Simulation summary

Within r2SCAN meta-GGA, a sheet of AlIn5Te3Se3 is found to have an energy of mixing from In2TeSe and Al2TeSe as such sheets of -6.035 meV/atom. A 2D form of Al2In4Te3Se3 was studied in PBE+D3(BJ) (remark: doubtful: it includes the strain energy of another functional's geometry), where its energy of mixing from In2TeSe and Al2TeSe as such sheets equals 2.080 meV/atom.